Computed values

Crystal & System & Theory & Remark & Result \\
\hline
N-on-O substitutional defect near the amorphous Al2O3/amorphous In3GaZn2O8 heterointerface & at a depth of 2.4 Å in amorphous In3GaZn2O8 from interface 1 & TASK & one site in one model; the glass itself may hold the carrier; includes a wider rearrangement of the stack; its depth differs with its charge; the same calculation in HSE06 missed its lab check & (+5/0) charge transition level above the a-In3GaZn2O8 VBM 0.94 eV \\
N-on-O substitutional defect near the amorphous HfO2/amorphous In3GaZn2O8 heterointerface & at a depth of 0.5 Å in amorphous In3GaZn2O8 from interface 1 & r2SCAN & one site in one model; the glass itself may hold the carrier; includes a wider rearrangement of the stack; the same calculation in HSE06 missed its lab check & (+5/0) charge transition level above the a-In3GaZn2O8 VBM 0.64 eV; (0/-1) charge transition level above the a-In3GaZn2O8 VBM 1.00 eV \\